Simulation summary

La5CS4(110) slab [I4/m, No. 87], t_film = 19.3 Å | vdW-DF2 (remark: doubtful: it includes the strain energy of another functional's geometry) | γ_surf 0.8 J/m²
Pt2AuZn3 [P4/mmm], (110) surface, 4.0 Å film | r²SCAN | γ_surf 1.5 J/m²
ordered NaIn0.5Ga0.5Se2(100) slab [I-4, No. 82], t_film = 13.4 Å | PET-OMat-S (machine-learned potential) | γ_surf 0.3 J/m²
CoNi2Zn(110) slab [P4/mmm, No. 123], t_film = 5.3 Å | optPBE-vdW (remark: doubtful: it includes the strain energy of another functional's geometry) | γ_surf 2.0 J/m²
Nb2Se(100) slab [C2/m, No. 12], t_film = 6.9 Å | vdW-DF-cx (remark: doubtful: it includes the strain energy of another functional's geometry) | γ_surf 1.2 J/m²
Sc3CuO(110) slab [Cmcm, No. 63], t_film = 12.5 Å | HISS (remark: doubtful: it includes the strain energy of another functional's geometry) | γ_surf 1.4 J/m²
ZrTiSn(100) slab [P4/nmm, No. 129], t_film = 9.9 Å | PET-OMAD-S (machine-learned potential) | γ_surf 1.9 J/m²
Ca3Ag3As2Sb(10-10) slab [P-62m, No. 189], t_film = 18.7 Å | r²SCAN+rVV10 | γ_surf 1.1 J/m²